First-principles data

Sn$_3$CuCa (space group I4mm, No. 107) was studied in r²SCAN+rVV10, where its weighted surface energy γ̄ (Wulff shape) equals 0.611 J/m2, its dominant facet family's share of the equilibrium crystal shape (ECS) area equals 47 %, its flatness of the Wulff construction equals 1, its elongation of the equilibrium crystal habit equals 1.12, its particle sphericity from the Wulff construction equals 0.96 and its energy of formation for a particle 5 nanometres in size equals -0.141 eV/atom.